Simulation summary

| Formula | Symmetry | Case | Theory | Remark | Result | experiment |
|---|---|---|---|---|---|---|
| AgSb | Pmma | - | DFT (r2SCAN) | doubtful | reflectance at 589 nm 75.13 %; refractive index at a wavelength of 589 nm 2.027; extinction coefficient at 589 nm 4.842 | - |
| ordered Hf0.5Zr0.5C | P63/mmc | - | DFT (r2SCAN) | - | density 9.563 g/cm³; ⟨dNN⟩ 2.324 Å; lattice parameter along the a axis 3.306 Å; lattice parameter c 10.78 Å; average distance from C to its 6 nearest neighbors 2.337 Å | - |
| Fe6SiGe | P-4m2 | 2 + 2 superlattice | PET-OMat-S (machine-learned potential) | - | bulk modulus B0 155 GPa | - |
| ClH2I3Y2 | P3m1 | - | MACE-MPA-0+D3(BJ) (machine-learned potential) | - | V/N 24.2 Å³/atom | - |
| In3Zr | I4/mmm | - | TM | - | electronic DOS in a window of about ±0.4 eV centered on the Fermi energy 0.309 states/eV per atom | - |
| ordered Co2FeAl0.5Ga0.5 | Pmmn | 2 + 2 superlattice | DFT (PBEsol) | - | electronic DOS in a window of about ±0.4 eV centered on the Fermi energy 0.498 states/eV per atom; spin polarisation of the electronic states near the Fermi level -12.66 %; largest local magnetic moment (spin contribution) 2.717 μ_B; magnetocrystalline anisotropy energy E_MCA (positive favors an easy axis) 0.001 meV atom⁻¹; E_MCA/V (easy axis positive) 0.012 MJ/m³; local orbital moment on the most magnetic species 0.051 μ_B | - |
| ordered Ba2SbAs0.5P0.5Sn | P-1 | 2 + 2 superlattice | DFT (r2SCAN) | - | formation energy per atom -0.99 eV per atom | - |
| AgHf2HgNi8 | Pmn21 | 2 + 2 superlattice | hybrid DFT (HSE06) | - | V/N 13.0 Å³/atom | - |
| AsPTa | Cm | - | PET-OMAD-S (machine-learned potential) | - | bulk modulus B0 147 GPa | - |
| CoIrMn2Pt4 | P4/mmm | 1 + 1 superlattice | WC | - | electronic DOS in a window of about ±0.4 eV centered on the Fermi energy 1.065 states/eV per atom; spin polarisation of the electronic states near the Fermi level 27.17 %; largest local magnetic moment (spin contribution) 3.238 μ_B; magnetocrystalline anisotropy energy E_MCA (positive favors an easy axis) 0.949 meV atom⁻¹; E_MCA/V (easy axis positive) 11.10 MJ/m³; local orbital moment on the most magnetic species 0.084 μ_B | - |
| Ag2AlCo4Sn | P4/mmm | 2 + 2 superlattice | DFT (PBEsol) | - | electronic DOS in a window of about ±0.4 eV centered on the Fermi energy 1.017 states/eV per atom; spin polarisation of the electronic states near the Fermi level -46.89 %; largest local magnetic moment (spin contribution) 0.874 μ_B; magnetocrystalline anisotropy energy E_MCA (positive favors an easy axis) -0.059 meV atom⁻¹; E_MCA/V (easy axis positive) -0.717 MJ/m³; local orbital moment on the most magnetic species 0.044 μ_B | - |
| BiNi4Sb2Sn | Pmm2 | 1 + 1 superlattice | PBEsol+DMFT | - | calculated VBM–CBM gap 0.00 eV | - |
| NaLiLaBiSe4 | Pm | 2 + 2 superlattice | hybrid DFT (HSE06) | - | density 5.466 g/cm³; ⟨dNN⟩ 2.933 Å; lattice parameter along the a axis 7.215 Å; unit cell dimension b 4.237 Å; lattice parameter c 13.95 Å; conventional unit cell angle β 98.88 degrees | - |
| AlGaSSe2 | Imm2 | 1 + 1 superlattice | hybrid DFT (HSE06) | - | V/N 27.6 Å³/atom | - |
| BaLiAgGa | P2/m | 1 + 1 superlattice | SevenNet-l3i5 (machine-learned potential) | - | G_Hill 11.65 GPa; VRH-averaged elastic modulus E 31.40 GPa; VRH Poisson's ratio 0.348; longitudinal sound velocity vl (polycrystalline) 3.164 km s⁻¹; transverse elastic wave velocity in the polycrystal 1.528 km s⁻¹; elastic-constant Debye temperature TD 170.9 K | - |
| CsLuTe2 | R-3m | - | PET-OMat-S+D3(BJ) (machine-learned potential) | - | formation energy per atom -1.34 eV per atom | - |
| ordered Sr0.5Ca0.5IrO3 | Amm2 | 1 + 1 superlattice | SevenNet-l3i5 (machine-learned potential) | - | G_Hill 61.28 GPa; VRH-averaged elastic modulus E 161.6 GPa; maximum zone-centre vibrational frequency of the computational cell 615.2 cm⁻¹; VRH Poisson's ratio 0.319; longitudinal sound velocity vl (polycrystalline) 5.269 km s⁻¹; transverse elastic wave velocity in the polycrystal 2.719 km s⁻¹ | - |
| NiAs-type magnesium telluride | P63/mmc | - | AFQMC | - | atomisation energy per atom 3.033 eV per atom | MgTe (phase not stated): cohesive energy = 132 kcal/mol, or 2.86 eV per atom (four-coordinate structure) |
| ordered MoSi0.5Ge1.5 | Amm2 | - | DFT (r2SCAN) | - | elastic-constant Debye temperature TD 591.0 K | - |
| ordered KZn0.5Cd0.5F3 | P4/mmm | 2 + 2 superlattice | BLYP+D3(BJ) | doubtful: it includes the strain energy of another functional's geometry | formation energy per atom -2.71 eV per atom | - |
| Ag2AsBiSr2 | P3m1 | - | WC | - | reflectance at 589 nm 57.50 %; refractive index at a wavelength of 589 nm 5.055; extinction coefficient at 589 nm 3.303; refractive index at a wavelength of 193 nm 1.229; extinction coefficient at 193 nm 1.852 | - |
| Fe2PtTa | P4/mmm | - | RPA@PBEsol | doubtful: it includes the strain energy of another functional's geometry | formation energy per atom -0.29 eV per atom | - |
| ordered HfAuIn0.5Ga0.5 | R3m | 1 + 1 superlattice | WC | - | effective mass of electrons 0.32 m0 | - |
| scandium sesquiselenide | - | 2D form, two layers, parallel, Se over a deeper Se | N12-SX | - | calculated smallest valence-to-conduction band gap at the same k-point 2.864 eV | - |